CrTa3Se6 in P6_322 by r2SCAN meta-GGA → states at Fermi level with spin-orbit coupling 0.29 per eV per atom
BaZnGe in P63/mmc by r2SCAN meta-GGA → resistivity times mean free path along worst axis 163 ×10⁻¹⁶ Ω m²
rhodarsenide (Rh2As) by r2SCAN meta-GGA → mean Bader charge (Rh) -0.09 e, mean Bader charge (As) 0.17 e
Ca2Cu2US5 in C2/m by r2SCAN meta-GGA → energy above hull 26 meV/atom, cohesive energy 4.82 eV/atom, density 4.87 g/cm³, formation energy with spin-orbit coupling -1.599 eV/atom